DFT results

[HSE06] alpha-Al₂O₃ (R3̄c, rhombohedral), arsenic replacing aluminum, charge +1, spin 1/2, about C3 symmetry, nucleus: Al with 6 O at 1.83 to 2.02 Å, 2.73 Å from the atom with the most spin (remark: this charge is never the stable one; the isotropic part lacks core polarization): smallest-magnitude principal value of the ²⁷Al hyperfine tensor = -1.65 MHz, aluminum-27 A-tensor principal value ranked second by magnitude = -3.29 MHz, ²⁷Al principal hyperfine constant Aii (largest in magnitude) = -3.29 MHz
[HSE06] AlN, interstitial carbon, charge +3, spin 1/2, about C3v symmetry, nucleus: Al with 4 N at 1.86 to 2.01 Å, 2.45 Å from the atom with the most spin, mean of 3 alike (remark: this charge is never the stable one; a lower, rearranged state exists; the isotropic part lacks core polarization): smallest-magnitude principal value of the ²⁷Al hyperfine tensor = 19.8 MHz, aluminum-27 A-tensor principal value ranked second by magnitude = 21.4 MHz, ²⁷Al principal hyperfine constant Aii (largest in magnitude) = 22.6 MHz